According to PBE, the (110) surface of cubic CeIr3 in No. 221 has a surface energy of 2.1 J/m².